First-principles data

4H-SiC (P6_3mc, No. 186), Fe-for-Si substitution, 4H polytype, charge -2, spin 2, on the hexagonal site of Si, about Cs symmetry, nucleus: Si with 4 C at 1.81 to 1.91 Å, 3.08 Å from the atom with the most spin by HSE06 (remark: sensitive to the k-mesh; the isotropic part lacks core polarization) => eigenvalue of A(²⁹Si) closest to zero -4.44 MHz, ²⁹Si principal hyperfine coupling constant (intermediate in magnitude) -5.10 MHz, largest-magnitude principal component of A(²⁹Si) -6.45 MHz
α-quartz SiO2 (P3_221, No. 154), interstitial N, charge 0, spin 1/2, about C1 symmetry, nucleus: Si with 4 O at 1.61 Å, 4.23 Å from the atom with the most spin by HSE06 (remark: the isotropic part lacks core polarization) => eigenvalue of A(²⁹Si) closest to zero -0.32 MHz, ²⁹Si principal hyperfine coupling constant (intermediate in magnitude) -0.43 MHz, largest-magnitude principal component of A(²⁹Si) -0.95 MHz
c-Si, Au-N pair (Au_Si–N_Si), charge +1, spin 1/2, about C1 symmetry, nucleus: Si with 4 Si at 2.35 to 2.36 Å, 7.84 Å from the atom with the most spin by HSE06 (remark: the isotropic part lacks core polarization) => eigenvalue of A(²⁹Si) closest to zero -10.3 MHz, ²⁹Si principal hyperfine coupling constant (intermediate in magnitude) -11.0 MHz, largest-magnitude principal component of A(²⁹Si) -23.5 MHz
sinoite (Si2N2O), P-for-Si substitution, charge -2, spin 1/2, about C1 symmetry, nucleus: Si with 1 O at 1.63 Å and 3 N at 1.72 to 1.76 Å, 3.13 Å from the atom with the most spin by HSE06 (remark: this charge is never the stable one; the isotropic part lacks core polarization) => eigenvalue of A(²⁹Si) closest to zero -9.88 MHz, ²⁹Si principal hyperfine coupling constant (intermediate in magnitude) -10.3 MHz, largest-magnitude principal component of A(²⁹Si) -14.4 MHz
zinc-blende SiGe (F-43m), vacancy of Ge, an ordered alloy, charge -3, spin 1/2, about C2v symmetry, nucleus: Si with 4 Ge at 2.40 to 2.43 Å, 4.32 Å from the atom with the most spin, mean of 4 alike by HSE06 (remark: a lower, rearranged state exists; the state is in doubt; the isotropic part lacks core polarization) => eigenvalue of A(²⁹Si) closest to zero -11.9 MHz, ²⁹Si principal hyperfine coupling constant (intermediate in magnitude) -12.2 MHz, largest-magnitude principal component of A(²⁹Si) -18.6 MHz
β-Si3N4 (P6_3/m, No. 176), Ge-O pair (Ge_Si–O_i), charge -1, spin 1/2, about C1 symmetry, nucleus: Si with 4 N at 1.71 to 1.74 Å, 2.84 Å from the atom with the most spin by HSE06 (remark: this charge is never the stable one; the isotropic part lacks core polarization) => eigenvalue of A(²⁹Si) closest to zero 0.77 MHz, ²⁹Si principal hyperfine coupling constant (intermediate in magnitude) 3.27 MHz, largest-magnitude principal component of A(²⁹Si) 3.44 MHz
hafnon (HfSiO4), vacancy on the Hf sublattice, charge +1, spin 1/2, about C1 symmetry, nucleus: Si with 4 O at 1.60 to 1.70 Å, 1.7 Å from the atom with the most spin by HSE06 (remark: the state is in doubt; the isotropic part lacks core polarization) => eigenvalue of A(²⁹Si) closest to zero 29.8 MHz, ²⁹Si principal hyperfine coupling constant (intermediate in magnitude) 32.2 MHz, largest-magnitude principal component of A(²⁹Si) 33.2 MHz